Calculated properties

Formula  Space group  Case  Functional  Remark  Result
orthorhombic BaSn2F5I  No. 51  neutral F vacancy (V_F) (site 2 of 3), 36-atom host supercell  HSE06 hybrid DFT  -  theoretical max. energy gap near EF 1.524 eV; theoretical HOMO-LUMO gap 1.082 eV; net magnetic moment of the simulation cell (spin only) 1 Bohr magnetons; maximum spin magnetic moment on a single atom 0.054 Bohr magnetons
tetragonal SrMnGe  No. 129  (100)-oriented surface, slab thickness = 9.9 Å  HSE12  -  theoretical band gap Eg 0.00 eV
monoclinic Na2Sb2Se3S  No. 6  -  PBEsol+D3  doubtful: it includes the strain energy of another functional's geometry  formation energy per atom -0.73 eV per atom
tetragonal Ga2Al4P3Sb3  No. 115  neutral antisite P on the Al sublattice (P_Al) (site 1 of 2), 24-atom host supercell  r2SCAN meta-GGA  -  net magnetic moment of the simulation cell (spin only) 0.000 Bohr magnetons; maximum spin magnetic moment on a single atom 0.000 Bohr magnetons
orthorhombic Zr4VC2N3  No. 44  neutral Zr vacancy (Vac_Zr) (site 3 of 4), 30-atom host supercell  r²SCAN+SOC  -  density of states within about 0.4 eV of the Fermi energy 0.299 states/eV per atom
tetragonal Rb2PoCl6  No. 87  -  DFT (PBEsol)  -  modulus of rigidity (Hill average) 3.52 GPa; aggregate Young's modulus Y (VRH) 9.46 GPa; second-order elastic constant C11 18.01 GPa; second-order elastic constant C12 5.62 GPa; second-order elastic constant C13 7.32 GPa
tetragonal Ca4MgAg  No. 123  neutral Ca self-interstitial (Ca_i), pure-element reservoirs, 24-atom supercell  DFT-LDA  doubtful: it includes the strain energy of another functional's geometry  defect formation enthalpy ΔHf 1.50 eV
rock-salt hafnium(IV) carbide  No. 225  F atom occupying a C lattice site (F_C), x_F = 3.7%  HSE06 hybrid DFT  -  density of states within about 0.4 eV of the Fermi energy 0.122 states/eV per atom
Sb4Se3  R-3m  Te substituting for Se (site 3 of 3), 5.56% Te  r2SCAN meta-GGA  -  density of states within about 0.4 eV of the Fermi energy 0.112 states/eV per atom
monoclinic Hf3ZrS8  No. 8  -  HSE06+D3(BJ)  -  theoretical band gap Eg 1.80 eV
tetragonal BaPt4Al4  No. 87  (100)-oriented surface, slab thickness = 8.7 Å  HSE06 hybrid DFT  doubtful: it includes the strain energy of another functional's geometry  surface energy 1.25 J/m^2
monoclinic AgAs2  No. 14  Cd atom occupying an Ag lattice site (Cd_Ag), 1 out of 8  DFT-LDA  doubtful: it includes the strain energy of another functional's geometry  energy of substitution 0.11 eV